tetragonal Ba2YWO6 (P4_2/m, tetragonal)
functional: r²SCAN+U
B/G: 2.13
P-wave velocity V_P: 5.73 km/s
transverse acoustic velocity: 3.08 km/s
Debye sound velocity v_D: 3.44 km/s
Debye temperature (Θ_D): 416 K
minimum lattice thermal conductivity: 1.1 W/(m·K)

SrC2-II (C2/c)
functional: r²SCAN
B/G: 3.04
P-wave velocity V_P: 4.65 km/s
transverse acoustic velocity: 2.22 km/s
Debye sound velocity v_D: 2.50 km/s
Debye temperature (Θ_D): 278 K
minimum lattice thermal conductivity: 0.70 W/(m·K)

cubic V6IrAu (Pm-3, cubic)
functional: r²SCAN
remark: metallic, and in good metals electrons carry most of the heat
B/G: 1.86
P-wave velocity V_P: 5.71 km/s
transverse acoustic velocity: 3.20 km/s
Debye sound velocity v_D: 3.56 km/s
Debye temperature (Θ_D): 441 K
minimum lattice thermal conductivity: 1.2 W/(m·K)

rhombohedral CaC2S2O6F6 (R-3, rhombohedral)
functional: r²SCAN+rVV10
B/G: 1.40
P-wave velocity V_P: 2.75 km/s
transverse acoustic velocity: 1.66 km/s
Debye sound velocity v_D: 1.84 km/s
Debye temperature (Θ_D): 224 K
minimum lattice thermal conductivity: 0.57 W/(m·K)

Mg2CdZn2Te5 (I-4m2)
functional: r²SCAN+rVV10
B/G: 2.64
P-wave velocity V_P: 3.67 km/s
transverse acoustic velocity: 1.84 km/s
Debye sound velocity v_D: 2.07 km/s
Debye temperature (Θ_D): 195 K
minimum lattice thermal conductivity: 0.41 W/(m·K)

monoclinic NiV2O6 (C2/m, monoclinic)
functional: r²SCAN+U
B/G: 1.60
P-wave velocity V_P: 5.24 km/s
transverse acoustic velocity: 3.06 km/s
Debye sound velocity v_D: 3.39 km/s
Debye temperature (Θ_D): 454 K
minimum lattice thermal conductivity: 1.3 W/(m·K)

monoclinic BiMgO2F (P2_1/m, monoclinic)
functional: r²SCAN
B/G: 1.62
P-wave velocity V_P: 3.65 km/s
transverse acoustic velocity: 2.12 km/s
Debye sound velocity v_D: 2.36 km/s
Debye temperature (Θ_D): 286 K
minimum lattice thermal conductivity: 0.73 W/(m·K)

orthorhombic Ba3SrAg4 (Pmm2, orthorhombic)
functional: r²SCAN
remark: metallic, and in good metals electrons carry most of the heat
B/G: 2.07
P-wave velocity V_P: 2.68 km/s
transverse acoustic velocity: 1.45 km/s
Debye sound velocity v_D: 1.62 km/s
Debye temperature (Θ_D): 147 K
minimum lattice thermal conductivity: 0.29 W/(m·K)

tetragonal LaCoRuGe2 (I-4m2, tetragonal)
functional: r²SCAN
remark: metallic, and in good metals electrons carry most of the heat
B/G: 1.70
P-wave velocity V_P: 5.12 km/s
transverse acoustic velocity: 2.94 km/s
Debye sound velocity v_D: 3.26 km/s
Debye temperature (Θ_D): 371 K
minimum lattice thermal conductivity: 0.89 W/(m·K)

orthorhombic HfZr2Sb3 (Cmcm, orthorhombic)
functional: r²SCAN
remark: metallic, and in good metals electrons carry most of the heat
B/G: 1.64
P-wave velocity V_P: 4.58 km/s
transverse acoustic velocity: 2.66 km/s
Debye sound velocity v_D: 2.95 km/s
Debye temperature (Θ_D): 306 K
minimum lattice thermal conductivity: 0.67 W/(m·K)

rhombohedral LiIrF6 (R-3, rhombohedral)
functional: r²SCAN
B/G: 1.24
P-wave velocity V_P: 2.89 km/s
transverse acoustic velocity: 1.80 km/s
Debye sound velocity v_D: 1.98 km/s
Debye temperature (Θ_D): 256 K
minimum lattice thermal conductivity: 0.68 W/(m·K)

monoclinic LaSiTe3 (P2_1/c, monoclinic)
functional: r²SCAN+rVV10
B/G: 2.06
P-wave velocity V_P: 3.35 km/s
transverse acoustic velocity: 1.82 km/s
Debye sound velocity v_D: 2.03 km/s
Debye temperature (Θ_D): 190 K
minimum lattice thermal conductivity: 0.39 W/(m·K)

tetragonal VW2Cr3 (P4/mmm, tetragonal)
functional: r²SCAN
remark: metallic, and in good metals electrons carry most of the heat
B/G: 1.98
P-wave velocity V_P: 5.67 km/s
transverse acoustic velocity: 3.11 km/s
Debye sound velocity v_D: 3.47 km/s
Debye temperature (Θ_D): 435 K
minimum lattice thermal conductivity: 1.2 W/(m·K)

distorted infinite-layer CaFeO2
functional: r²SCAN+U
B/G: 2.36
P-wave velocity V_P: 6.54 km/s
transverse acoustic velocity: 3.40 km/s
Debye sound velocity v_D: 3.81 km/s
Debye temperature (Θ_D): 484 K
minimum lattice thermal conductivity: 1.4 W/(m·K)

tetragonal Cu2MgSnSe4 (I-4, tetragonal)
functional: r²SCAN
B/G: 2.62
P-wave velocity V_P: 4.20 km/s
transverse acoustic velocity: 2.11 km/s
Debye sound velocity v_D: 2.37 km/s
Debye temperature (Θ_D): 245 K
minimum lattice thermal conductivity: 0.56 W/(m·K)

cubic YRuZn4 (F-43m, cubic)
functional: r²SCAN
remark: metallic, and in good metals electrons carry most of the heat
B/G: 1.90
P-wave velocity V_P: 5.05 km/s
transverse acoustic velocity: 2.81 km/s
Debye sound velocity v_D: 3.13 km/s
Debye temperature (Θ_D): 374 K
minimum lattice thermal conductivity: 0.96 W/(m·K)

monoclinic CuSn2Sb3 (Cc, monoclinic)
functional: r²SCAN+rVV10
remark: metallic, and in good metals electrons carry most of the heat
B/G: 2.17
P-wave velocity V_P: 3.76 km/s
transverse acoustic velocity: 2.01 km/s
Debye sound velocity v_D: 2.25 km/s
Debye temperature (Θ_D): 212 K
minimum lattice thermal conductivity: 0.44 W/(m·K)

MnRuIrGe (F-43m)
functional: r²SCAN
remark: metallic, and in good metals electrons carry most of the heat
B/G: 2.26
P-wave velocity V_P: 5.45 km/s
transverse acoustic velocity: 2.88 km/s
Debye sound velocity v_D: 3.22 km/s
Debye temperature (Θ_D): 400 K
minimum lattice thermal conductivity: 1.1 W/(m·K)

tetragonal SrAg6P2 (P4/mmm, tetragonal)
functional: r²SCAN
remark: metallic, and in good metals electrons carry most of the heat
B/G: 2.81
P-wave velocity V_P: 3.97 km/s
transverse acoustic velocity: 1.95 km/s
Debye sound velocity v_D: 2.19 km/s
Debye temperature (Θ_D): 245 K
minimum lattice thermal conductivity: 0.62 W/(m·K)

trigonal Tl2S (P31m, trigonal)
functional: r²SCAN+rVV10
B/G: 2.09
P-wave velocity V_P: 2.09 km/s
transverse acoustic velocity: 1.13 km/s
Debye sound velocity v_D: 1.26 km/s
Debye temperature (Θ_D): 122 K
minimum lattice thermal conductivity: 0.26 W/(m·K)

hexagonal ScZrIn (P6_3/mmc, hexagonal)
functional: r²SCAN
remark: metallic, and in good metals electrons carry most of the heat
B/G: 1.81
P-wave velocity V_P: 4.90 km/s
transverse acoustic velocity: 2.76 km/s
Debye sound velocity v_D: 3.07 km/s
Debye temperature (Θ_D): 323 K
minimum lattice thermal conductivity: 0.72 W/(m·K)

monoclinic ZnSbN (Cm, monoclinic)
functional: r²SCAN+rVV10
remark: metallic, and in good metals electrons carry most of the heat
B/G: 2.66
P-wave velocity V_P: 2.35 km/s
transverse acoustic velocity: 1.17 km/s
Debye sound velocity v_D: 1.32 km/s
Debye temperature (Θ_D): 137 K
minimum lattice thermal conductivity: 0.32 W/(m·K)

Y2TiRh4P3 (P-4m2)
functional: r²SCAN
remark: metallic, and in good metals electrons carry most of the heat
B/G: 2.91
P-wave velocity V_P: 5.78 km/s
transverse acoustic velocity: 2.80 km/s
Debye sound velocity v_D: 3.15 km/s
Debye temperature (Θ_D): 370 K
minimum lattice thermal conductivity: 0.99 W/(m·K)

Mg2Ni3O8 (C2/m)
functional: r²SCAN+U
B/G: 2.53
P-wave velocity V_P: 7.23 km/s
transverse acoustic velocity: 3.68 km/s
Debye sound velocity v_D: 4.12 km/s
Debye temperature (Θ_D): 577 K
minimum lattice thermal conductivity: 1.8 W/(m·K)

monoclinic V8C3N2 (C2/m, monoclinic)
functional: r²SCAN
remark: metallic, and in good metals electrons carry most of the heat
B/G: 1.90
P-wave velocity V_P: 8.31 km/s
transverse acoustic velocity: 4.62 km/s
Debye sound velocity v_D: 5.15 km/s
Debye temperature (Θ_D): 707 K
minimum lattice thermal conductivity: 2.1 W/(m·K)

rhombohedral CaLaAsS (R3m, rhombohedral)
functional: r²SCAN+rVV10
B/G: 1.57
P-wave velocity V_P: 5.06 km/s
transverse acoustic velocity: 2.97 km/s
Debye sound velocity v_D: 3.29 km/s
Debye temperature (Θ_D): 328 K
minimum lattice thermal conductivity: 0.69 W/(m·K)

Cu2UO2(PO4)2 (C2/m)
functional: r²SCAN
B/G: 2.45
P-wave velocity V_P: 5.19 km/s
transverse acoustic velocity: 2.67 km/s
Debye sound velocity v_D: 2.99 km/s
Debye temperature (Θ_D): 378 K
minimum lattice thermal conductivity: 1.1 W/(m·K)

Ba2CaAg3Sb4 (P-4m2)
functional: r²SCAN+rVV10
remark: metallic, and in good metals electrons carry most of the heat
B/G: 2.21
P-wave velocity V_P: 3.56 km/s
transverse acoustic velocity: 1.89 km/s
Debye sound velocity v_D: 2.11 km/s
Debye temperature (Θ_D): 205 K
minimum lattice thermal conductivity: 0.44 W/(m·K)

monoclinic RbAgHfTe3 (P2_1/m, monoclinic)
functional: r²SCAN+rVV10
B/G: 2.00
P-wave velocity V_P: 2.65 km/s
transverse acoustic velocity: 1.45 km/s
Debye sound velocity v_D: 1.62 km/s
Debye temperature (Θ_D): 152 K
minimum lattice thermal conductivity: 0.31 W/(m·K)

rhombohedral Cd4Te3Se (R3m, rhombohedral)
functional: r²SCAN+rVV10
B/G: 3.27
P-wave velocity V_P: 3.32 km/s
transverse acoustic velocity: 1.55 km/s
Debye sound velocity v_D: 1.74 km/s
Debye temperature (Θ_D): 162 K
minimum lattice thermal conductivity: 0.35 W/(m·K)

monoclinic Ca3LaV4O12 (Pm, monoclinic)
functional: r²SCAN+U
remark: metallic, and in good metals electrons carry most of the heat
B/G: 1.88
P-wave velocity V_P: 8.16 km/s
transverse acoustic velocity: 4.55 km/s
Debye sound velocity v_D: 5.06 km/s
Debye temperature (Θ_D): 676 K
minimum lattice thermal conductivity: 1.9 W/(m·K)

tetragonal Co3Ni4 (I4/mmm, tetragonal)
functional: r²SCAN
remark: metallic, and in good metals electrons carry most of the heat
B/G: 2.14
P-wave velocity V_P: 6.25 km/s
transverse acoustic velocity: 3.35 km/s
Debye sound velocity v_D: 3.74 km/s
Debye temperature (Θ_D): 507 K
minimum lattice thermal conductivity: 1.5 W/(m·K)